Relaxed structures from a DFT study of Ta on Au's site at the 1/2⟨110⟩ 60° dislocation in Au (Fm-3m)

They can include metastable forms and reference structures, such as a clean host or a free molecule. Learned potentials proposed many of the starting structures, and made any amorphous part.

The defect in the dipole's cell (Au629Ta), relaxed in PBEsol with the first 423 atoms held:
630
Lattice="43.9403 0 -0.7218 1.2405 28.2963 0.7132 0 0 8.6613" pbc="T T T"
Au 20.598 1.246 -0.286
Au 22.343 3.484 -0.265
Au 42.462 10.467 -0.264
Au 44.093 12.923 -0.321
Au 29.203 5.614 -0.243
Au 34.266 5.583 -0.192
Au 24.117 5.735 -0.234
Au 30.933 7.942 -0.177
Au 25.957 8.037 -0.189
Au 40.888 8.031 -0.162
Au 37.557 10.347 -0.157
Au 39.202 12.779 -0.186
Au 41.219 1.049 -0.068
Au 39.33 5.637 -0.109
Au 35.922 7.942 -0.146
Au 32.637 10.303 -0.128
Au 27.719 10.375 -0.126
Au 42.842 3.41 -0.025
Au 24.541 12.894 -0.036
Au 21.354 15.452 0.074
Au 19.93 20.302 0.224
Au 3.418 10.666 0.269
Au 1.867 8.208 0.388
Au 1.799 15.387 0.369
Au 20.11 27.293 0.397
Au 0.494 5.775 0.713
Au 44.384 24.811 0.692
Au 2.457 1.239 0.805
Au 4.097 3.591 0.917
Au 7.662 1.351 1.085
Au 18.012 1.334 1.193
Au 12.848 1.4 1.218
Au 19.751 3.582 1.217
Au 31.735 5.588 1.218
Au 26.666 5.664 1.198
Au 21.545 5.822 1.233
Au 5.761 5.899 1.224
Au 43.357 8.107 1.224
Au 40.011 10.398 1.245
Au 41.647 12.837 1.196
Au 43.294 15.285 1.17
Au 9.334 3.659 1.262
Au 14.542 3.7 1.284
Au 36.798 5.597 1.295
Au 16.305 5.97 1.303
Au 33.429 7.931 1.283
Au 28.44 7.978 1.257
Au 38.409 7.977 1.301
Au 23.492 8.119 1.263
Au 18.646 8.322 1.307
Au 30.175 10.324 1.317
Au 35.1 10.313 1.308
Au 25.274 10.454 1.323
Au 43.805 1.14 1.448
Au 40.27 3.332 1.357
Au 41.872 5.698 1.374
Au 11.007 5.981 1.366
Au 9.122 8.33 1.445
Au 13.89 8.419 1.369
Au 20.42 10.669 1.357
Au 15.572 10.831 1.417
Au 22.11 13.006 1.426
Au 10.721 10.801 1.496
Au 12.356 13.234 1.533
Au 17.24 13.196 1.471
Au 18.917 15.545 1.533
Au 4.005 22.616 1.545
Au 2.067 27.171 1.468
Au 5.866 10.718 1.619
Au 7.485 13.149 1.627
Au 9.132 15.587 1.625
Au 14.023 15.634 1.564
Au 20.619 17.889 1.6
Au 10.79 18.008 1.618
Au 15.715 18.008 1.606
Au 7.477 20.34 1.625
Au 12.456 20.394 1.639
Au 9.081 22.722 1.625
Au 5.604 24.982 1.56
Au 7.237 27.334 1.633
Au 4.296 8.295 1.67
Au 4.246 15.476 1.737
Au 5.88 17.917 1.686
Au 2.531 20.204 1.712
Au 17.445 20.357 1.665
Au 14.144 22.739 1.703
Au 19.211 22.674 1.725
Au 10.732 25.063 1.705
Au 0.971 10.565 1.813
Au 2.598 13.026 1.765
Au 0.98 17.745 1.847
Au 20.953 24.951 1.775
Au 15.841 25.058 1.786
Au 12.407 27.382 1.825
Au 17.54 27.356 1.858
Au 43.414 27.073 2.108
Au 1.488 3.501 2.22
Au 3.093 5.848 2.314
Au 5.052 1.319 2.366
Au 20.598 1.246 2.601
Au 10.262 1.38 2.627
Au 22.343 3.484 2.622
Au 6.723 3.623 2.591
Au 29.203 5.614 2.644
Au 42.462 10.467 2.623
Au 44.093 12.923 2.566
Au 44.024 20.101 2.555
Au 15.429 1.388 2.66
Au 11.938 3.695 2.737
Au 17.148 3.66 2.698
Au 34.266 5.583 2.695
Au 24.117 5.735 2.653
Au 18.942 5.908 2.709
Au 30.933 7.942 2.711
Au 35.922 7.942 2.741
Au 25.957 8.037 2.698
Au 40.888 8.031 2.725
Au 21.054 8.219 2.725
Au 37.557 10.347 2.73
Au 39.202 12.779 2.701
Au 41.219 1.049 2.819
Au 39.33 5.637 2.779
Au 8.383 5.939 2.796
Au 13.651 5.997 2.784
Au 11.514 8.386 2.846
Au 16.263 8.397 2.781
Au 32.637 10.303 2.759
Au 27.719 10.375 2.761
Au 22.843 10.556 2.78
Au 17.998 10.77 2.828
Au 42.842 3.41 2.863
Au 13.146 10.839 2.897
Au 24.541 12.894 2.851
Au 19.678 13.114 2.891
Au 14.798 13.238 2.943
Au 1.439 22.538 2.922
Au 3.031 24.902 2.941
Au 6.713 8.3 2.967
Au 8.297 10.752 2.992
Au 9.92 13.196 3.019
Au 21.354 15.452 2.961
Au 11.576 15.624 3.033
Au 16.472 15.608 2.99
Au 18.173 17.963 3.049
Au 6.548 22.679 3.028
Au 4.653 27.264 2.984
Au 5.044 13.1 3.134
Au 6.69 15.538 3.118
Au 8.333 17.971 3.086
Au 13.252 18.023 3.052
Au 4.998 20.283 3.091
Au 19.93 20.302 3.111
Au 9.963 20.378 3.069
Au 14.952 20.387 3.098
Au 11.613 22.74 3.112
Au 8.168 25.039 3.072
Au 3.418 10.666 3.156
Au 3.428 17.845 3.199
Au 16.676 22.719 3.165
Au 18.393 25.019 3.232
Au 13.289 25.069 3.204
Au 9.827 27.364 3.191
Au 1.867 8.208 3.275
Au 1.799 15.387 3.256
Au 20.11 27.293 3.284
Au 14.975 27.384 3.3
Au 0.494 5.775 3.6
Au 44.384 24.811 3.579
Au 2.457 1.239 3.692
Au 4.097 3.591 3.804
Au 7.662 1.351 3.972
Au 18.012 1.334 4.08
Au 12.848 1.4 4.105
Au 19.751 3.582 4.104
Au 9.334 3.659 4.149
Au 31.735 5.588 4.105
Au 26.666 5.664 4.085
Au 21.545 5.822 4.12
Au 5.761 5.899 4.111
Au 28.44 7.978 4.144
Au 43.357 8.107 4.111
Au 40.011 10.398 4.132
Au 41.647 12.837 4.083
Au 43.294 15.285 4.057
Au 40.27 3.332 4.244
Au 14.542 3.7 4.171
Au 36.798 5.597 4.182
Au 16.305 5.97 4.191
Au 33.429 7.931 4.17
Au 38.409 7.977 4.188
Au 23.492 8.119 4.15
Au 18.646 8.322 4.194
Au 30.175 10.324 4.204
Au 35.1 10.313 4.195
Au 25.274 10.454 4.21
Au 20.42 10.669 4.245
Au 43.805 1.14 4.335
Au 41.872 5.698 4.261
Au 11.007 5.981 4.253
Au 9.122 8.33 4.332
Au 13.89 8.419 4.257
Au 15.572 10.831 4.304
Au 22.11 13.006 4.313
Au 10.721 10.801 4.383
Au 12.356 13.234 4.42
Au 17.24 13.196 4.358
Au 18.917 15.545 4.42
Au 4.005 22.616 4.433
Au 5.604 24.982 4.447
Au 2.067 27.171 4.355
Au 5.866 10.718 4.506
Au 7.485 13.149 4.514
Au 9.132 15.587 4.512
Au 14.023 15.634 4.451
Au 20.619 17.889 4.487
Au 10.79 18.008 4.505
Au 15.715 18.008 4.493
Au 7.477 20.34 4.512
Au 12.456 20.394 4.526
Au 9.081 22.722 4.512
Au 7.237 27.334 4.52
Au 4.296 8.295 4.557
Au 4.246 15.476 4.624
Au 5.88 17.917 4.573
Au 2.531 20.204 4.599
Au 17.445 20.357 4.552
Au 14.144 22.739 4.59
Au 19.211 22.674 4.612
Au 10.732 25.063 4.592
Au 0.971 10.565 4.7
Au 2.598 13.026 4.652
Au 0.98 17.745 4.734
Au 20.953 24.951 4.662
Au 15.841 25.058 4.673
Au 12.407 27.382 4.712
Au 17.54 27.356 4.746
Au 43.414 27.073 4.996
Au 1.488 3.501 5.107
Au 3.093 5.848 5.201
Au 5.052 1.319 5.253
Au 44.024 20.101 5.442
Au 20.598 1.246 5.488
Au 10.262 1.38 5.514
Au 15.429 1.388 5.547
Au 22.343 3.484 5.51
Au 6.723 3.623 5.478
Au 29.203 5.614 5.531
Au 24.117 5.735 5.54
Au 42.462 10.467 5.51
Au 44.093 12.923 5.453
Au 11.938 3.695 5.624
Au 17.148 3.66 5.586
Au 34.266 5.583 5.582
Au 18.942 5.908 5.596
Au 30.933 7.942 5.598
Au 35.922 7.942 5.628
Au 25.957 8.037 5.586
Au 40.888 8.031 5.612
Au 21.054 8.219 5.612
Au 32.637 10.303 5.647
Au 37.557 10.347 5.617
Au 27.719 10.375 5.648
Au 39.202 12.779 5.588
Au 41.219 1.049 5.706
Au 39.33 5.637 5.666
Au 8.383 5.94 5.683
Au 13.651 5.997 5.671
Au 11.514 8.386 5.733
Au 16.263 8.397 5.668
Au 22.843 10.556 5.667
Au 17.998 10.77 5.715
Au 24.541 12.894 5.738
Au 42.842 3.41 5.75
Au 13.145 10.839 5.784
Au 19.678 13.114 5.778
Au 14.798 13.238 5.83
Au 21.354 15.452 5.848
Au 1.439 22.538 5.809
Au 3.031 24.902 5.828
Au 6.713 8.3 5.855
Au 8.297 10.752 5.879
Au 9.92 13.196 5.906
Au 11.576 15.624 5.92
Au 16.472 15.608 5.877
Au 13.252 18.023 5.939
Au 18.173 17.963 5.936
Au 6.548 22.679 5.916
Au 4.653 27.264 5.871
Au 3.418 10.666 6.043
Au 5.044 13.1 6.021
Au 6.69 15.538 6.005
Au 8.333 17.971 5.973
Au 4.998 20.283 5.978
Au 19.93 20.302 5.998
Au 9.963 20.378 5.956
Au 14.952 20.387 5.985
Au 11.613 22.74 5.999
Au 8.168 25.039 5.959
Au 1.799 15.387 6.143
Au 3.428 17.845 6.086
Au 16.676 22.719 6.052
Au 18.393 25.019 6.119
Au 13.289 25.069 6.091
Au 9.827 27.364 6.078
Au 1.867 8.208 6.162
Au 20.11 27.293 6.171
Au 14.975 27.384 6.187
Au 0.494 5.775 6.487
Au 44.384 24.811 6.466
Au 2.457 1.239 6.579
Au 4.097 3.591 6.692
Au 7.662 1.351 6.859
Au 43.294 15.285 6.944
Au 18.012 1.334 6.968
Au 12.848 1.4 6.992
Au 19.751 3.582 6.991
Au 9.334 3.659 7.037
Au 31.735 5.588 6.992
Au 26.666 5.664 6.973
Au 21.545 5.822 7.007
Au 5.761 5.899 6.998
Au 28.44 7.978 7.031
Au 23.492 8.119 7.038
Au 43.357 8.107 6.999
Au 40.011 10.398 7.019
Au 41.647 12.837 6.971
Au 40.27 3.332 7.131
Au 14.542 3.7 7.058
Au 36.798 5.597 7.069
Au 41.872 5.698 7.149
Au 11.007 5.981 7.14
Au 16.305 5.97 7.078
Au 33.429 7.931 7.057
Au 38.409 7.977 7.075
Au 18.646 8.322 7.081
Au 13.89 8.419 7.144
Au 30.175 10.324 7.091
Au 35.1 10.313 7.083
Au 25.274 10.454 7.098
Au 20.42 10.669 7.131
Au 43.805 1.14 7.223
Au 9.122 8.33 7.219
Au 15.572 10.831 7.191
Au 22.11 13.006 7.2
Au 17.24 13.196 7.245
Au 2.067 27.171 7.242
Au 10.721 10.801 7.27
Au 12.356 13.234 7.307
Au 18.917 15.545 7.307
Au 14.023 15.634 7.338
Au 4.005 22.616 7.32
Au 5.604 24.982 7.334
Au 4.296 8.295 7.444
Au 5.866 10.718 7.393
Au 7.485 13.149 7.402
Au 9.132 15.587 7.399
Au 20.619 17.889 7.374
Au 10.79 18.008 7.392
Au 15.715 18.008 7.38
Au 7.477 20.34 7.399
Au 12.456 20.394 7.413
Au 17.445 20.357 7.439
Au 9.081 22.722 7.399
Au 7.237 27.334 7.407
Au 2.598 13.026 7.539
Au 4.246 15.476 7.511
Au 5.88 17.917 7.461
Au 2.531 20.204 7.486
Au 14.144 22.739 7.477
Au 19.211 22.674 7.499
Au 20.953 24.951 7.549
Au 10.732 25.063 7.479
Au 0.971 10.565 7.586
Au 0.98 17.745 7.621
Au 15.841 25.058 7.56
Au 12.407 27.382 7.599
Au 17.54 27.356 7.633
Au 43.414 27.073 7.883
Au 1.488 3.502 7.994
Au 5.052 1.319 8.14
Au 3.093 5.848 8.088
Au 44.024 20.101 8.33
Au 10.262 1.38 8.401
Au 15.429 1.388 8.434
Au 6.723 3.623 8.365
Au 11.938 3.695 8.511
Au 17.148 3.66 8.472
Au 18.942 5.908 8.483
Au 21.054 8.219 8.499
Au 8.383 5.939 8.569
Au 13.651 5.997 8.558
Au 11.514 8.386 8.62
Au 16.263 8.397 8.555
Au 22.843 10.556 8.554
Au 17.998 10.77 8.602
Au 6.713 8.3 8.741
Au 13.146 10.839 8.671
Au 19.678 13.114 8.665
Au 14.798 13.238 8.717
Au 1.439 22.538 8.695
Au 3.031 24.902 8.715
Au 8.297 10.752 8.766
Au 9.92 13.196 8.793
Au 11.576 15.624 8.807
Au 16.472 15.608 8.764
Au 13.252 18.023 8.826
Au 18.173 17.963 8.823
Au 9.963 20.378 8.843
Au 6.548 22.679 8.802
Au 8.168 25.039 8.846
Au 4.653 27.264 8.757
Au 5.044 13.1 8.908
Au 6.69 15.538 8.892
Au 8.333 17.971 8.86
Au 4.998 20.283 8.865
Au 14.952 20.387 8.872
Au 11.613 22.74 8.886
Au 16.676 22.719 8.939
Au 3.428 17.845 8.973
Au 18.393 25.019 9.006
Au 13.289 25.069 8.977
Au 9.827 27.364 8.965
Au 14.975 27.384 9.074
Au 25.76 1.044 -0.358
Au 30.896 0.951 -0.376
Au 36.054 0.962 -0.273
Au 27.48 3.314 -0.308
Au 32.586 3.258 -0.281
Au 37.711 3.284 -0.154
Au 40.848 15.215 -0.2
Au 42.472 17.647 -0.217
Au 29.423 12.727 -0.066
Au 34.317 12.701 -0.105
Au 35.973 15.122 -0.088
Au 37.593 17.569 -0.058
Au 31.097 15.092 -0.017
Au 26.217 15.23 0.033
Au 32.74 17.499 0.031
Au 39.173 20.023 -0.025
Au 27.899 17.567 0.095
Au 23.051 17.79 0.143
Au 29.612 19.925 0.142
Au 34.343 19.952 0.09
Ta 32.247 22.319 0.149
Au 37.466 22.378 0.129
Au 24.829 20.127 0.199
Au 26.968 22.425 0.214
Au 33.9 24.608 0.192
Au 28.702 24.681 0.229
Au 21.763 22.609 0.272
Au 39.145 24.69 0.32
Au 23.533 24.857 0.301
Au 30.442 26.942 0.266
Au 35.611 26.94 0.296
Au 25.276 27.091 0.324
Au 40.817 26.995 0.543
Au 42.773 22.466 0.583
Au 33.471 0.944 1.096
Au 28.333 0.977 1.067
Au 23.183 1.139 1.118
Au 30.032 3.277 1.137
Au 35.144 3.26 1.214
Au 24.918 3.388 1.151
Au 38.638 0.984 1.281
Au 36.761 12.733 1.305
Au 38.408 15.17 1.305
Au 40.023 17.601 1.318
Au 41.593 20.022 1.275
Au 31.871 12.695 1.362
Au 26.977 12.793 1.391
Au 33.537 15.095 1.395
Au 35.169 17.522 1.43
Au 28.654 15.136 1.453
Au 23.785 15.339 1.498
Au 30.324 17.499 1.513
Au 36.756 19.988 1.485
Au 25.473 17.673 1.566
Au 31.99 19.948 1.566
Au 27.232 20.013 1.617
Au 34.795 22.34 1.569
Au 29.679 22.359 1.592
Au 31.362 24.618 1.617
Au 22.394 20.228 1.661
Au 40.107 22.416 1.687
Au 24.341 22.521 1.692
Au 36.537 24.658 1.654
Au 26.127 24.752 1.709
Au 33.03 26.938 1.709
Au 27.861 27.004 1.736
Au 38.212 26.969 1.829
Au 22.69 27.198 1.807
Au 41.773 24.724 1.986
Au 25.762 1.045 2.53
Au 30.895 0.951 2.509
Au 36.052 0.961 2.614
Au 27.478 3.322 2.575
Au 32.587 3.257 2.605
Au 37.708 3.281 2.733
Au 40.848 15.216 2.688
Au 42.47 17.648 2.67
Au 29.422 12.725 2.822
Au 34.318 12.697 2.779
Au 35.975 15.123 2.798
Au 37.591 17.57 2.829
Au 31.097 15.09 2.871
Au 26.218 15.228 2.92
Au 32.744 17.485 2.921
Au 39.17 20.023 2.859
Au 27.895 17.565 2.983
Au 23.05 17.79 3.03
Au 29.609 19.926 3.035
Au 34.379 19.914 2.99
Au 32.245 22.348 3.008
Au 37.476 22.377 3.01
Au 24.83 20.126 3.088
Au 26.965 22.433 3.094
Au 28.741 24.672 3.106
Au 33.963 24.657 3.099
Au 21.76 22.609 3.158
Au 39.152 24.692 3.206
Au 23.536 24.857 3.189
Au 30.445 26.948 3.152
Au 35.624 26.951 3.183
Au 25.277 27.091 3.213
Au 40.821 26.998 3.43
Au 42.778 22.467 3.469
Au 33.47 0.947 3.984
Au 28.325 0.992 3.953
Au 23.183 1.14 4.005
Au 30.034 3.273 4.025
Au 24.918 3.389 4.038
Au 35.145 3.261 4.102
Au 38.64 0.985 4.169
Au 31.871 12.693 4.249
Au 36.761 12.729 4.192
Au 38.408 15.17 4.191
Au 40.022 17.603 4.205
Au 41.591 20.024 4.161
Au 26.978 12.795 4.279
Au 28.655 15.139 4.34
Au 33.54 15.078 4.284
Au 35.169 17.51 4.324
Au 23.785 15.34 4.385
Au 30.324 17.497 4.396
Au 36.772 19.989 4.381
Au 25.473 17.675 4.453
Au 31.986 19.925 4.451
Au 27.232 20.024 4.504
Au 22.393 20.228 4.548
Au 34.875 22.339 4.459
Au 29.58 22.36 4.5
Au 31.335 24.638 4.527
Au 36.559 24.663 4.545
Au 40.11 22.417 4.573
Au 24.338 22.524 4.578
Au 26.136 24.753 4.595
Au 33.022 26.944 4.595
Au 27.867 27.002 4.62
Au 38.219 26.972 4.717
Au 22.688 27.198 4.694
Au 41.773 24.724 4.875
Au 30.896 0.949 5.4
Au 25.76 1.045 5.416
Au 36.053 0.962 5.502
Au 27.479 3.32 5.469
Au 32.586 3.257 5.493
Au 37.709 3.282 5.62
Au 40.848 15.216 5.574
Au 42.47 17.648 5.556
Au 29.421 12.726 5.709
Au 34.318 12.694 5.672
Au 35.975 15.121 5.685
Au 37.593 17.57 5.717
Au 31.097 15.09 5.759
Au 26.218 15.228 5.807
Au 32.745 17.492 5.804
Au 39.175 20.024 5.752
Au 27.896 17.567 5.87
Au 23.05 17.79 5.917
Au 29.609 19.926 5.915
Au 34.377 19.923 5.853
Au 32.231 22.355 5.948
Au 37.472 22.377 5.91
Au 33.963 24.658 5.942
Au 24.831 20.128 5.972
Au 26.964 22.433 5.994
Au 21.762 22.609 6.046
Au 28.743 24.672 6.005
Au 30.445 26.949 6.039
Au 39.146 24.692 6.095
Au 23.534 24.858 6.076
Au 35.625 26.953 6.07
Au 25.276 27.092 6.097
Au 40.819 26.996 6.319
Au 42.773 22.467 6.357
Au 28.332 0.976 6.84
Au 33.47 0.945 6.873
Au 23.183 1.139 6.892
Au 30.032 3.275 6.912
Au 24.918 3.388 6.925
Au 35.144 3.259 6.989
Au 41.594 20.022 7.05
Au 38.637 0.983 7.056
Au 31.871 12.693 7.136
Au 36.762 12.733 7.078
Au 38.408 15.171 7.08
Au 40.024 17.601 7.092
Au 26.977 12.793 7.166
Au 28.653 15.137 7.228
Au 33.537 15.095 7.168
Au 35.17 17.52 7.213
Au 23.785 15.339 7.272
Au 30.324 17.5 7.28
Au 25.472 17.672 7.34
Au 31.988 19.953 7.338
Au 36.756 19.991 7.274
Au 27.231 20.014 7.391
Au 22.395 20.226 7.434
Au 29.674 22.366 7.406
Au 34.786 22.351 7.354
Au 31.365 24.62 7.438
Au 36.533 24.659 7.436
Au 40.105 22.416 7.459
Au 24.34 22.521 7.465
Au 26.127 24.752 7.479
Au 33.032 26.937 7.484
Au 27.861 27.004 7.503
Au 38.211 26.967 7.606
Au 22.689 27.198 7.581
Au 41.769 24.723 7.761
